DFT results

At the PBE0 level, perovskite SnBaO3 shows a computed bandgap of 2.89 eV. Experiment gives it a band gap of 3.0 eV (cubic perovskite, indirect, approximate).
According to LDA, Ga2Al2NbZr [Imm2] has a computed bandgap of 0.00 eV.
At the PBEsol+DMFT level, Al4Co5Si [P4/mmm] shows a computed bandgap of 0.00 eV.
According to r2SCAN, Zn2Mg3Te5 [I-4m2] (+0.75% [001] uniaxial strain) has a mean ε_trans of -0.287 %.
At the r2SCAN level, RuPb2 [I4/mcm] (at 4.5 GPa) shows a wavenumber of the lowest-lying optical phonon at the Brillouin zone centre (negative if imaginary) of 55.71 1/cm.
According to r2SCAN, Ti3Te [P6_3/mmc] has an E_form of -0.30 eV/atom.
At the PBEsol level, Sc2SrO4 [Ama2] (-0.5% (010) biaxial strain) shows an E_strain of 0.249 meV per atom and an average in-plane stress (tensile positive) of -0.474 GPa.
According to rev-vdW-DF2, Mg2Cd3S5 [R3m] (at 2 GPa) has a computed bandgap of 1.61 eV.
At the HSE12 level, Nb3Ta2TiC3 [R3] shows a density of states within about 0.2 eV of the Fermi energy of 0.272 states/eV per atom.
According to HSE06, Zn2Hg2Se3S [C2] has an average volume per atom of 25.2 Å^3/atom.
According to HSE06, SnAu2Sb [R-3m] has a C13 of 78.90 GPa, a C33 of 89.82 GPa, a C44 of 36.00 GPa, a Hill-averaged Poisson ratio of 0.409, a longitudinal wave speed c_L in a polycrystal of 3.024 km/s and a transverse acoustic velocity v_T in polycrystalline form of 1.184 km/s.
According to LDA, Zn3Cd2S3Se2 [R3m] (remark: doubtful: it includes the strain energy of another functional's geometry) has an E_form of -0.66 eV/atom.
At the PBEsol level, SnCsP [R3m] shows a wavenumber of the lowest-lying optical phonon at the Brillouin zone centre (negative if imaginary) of 67.54 1/cm.
According to r2SCAN, AuK4RbSb2 [R-3m] has an average volume per atom of 37.4 Å^3/atom.
At the rVV10 level, SnGe5Pb2 [Cmm2] shows an average volume per atom of 31.2 Å^3/atom.
At the PET-MAD-S 1.6 (machine-learned potential) level, Ga2Ti5ZrN2 [Amm2] (remark: without LO-TO splitting) shows a highest-frequency Γ mode without LO–TO splitting of 555 1/cm.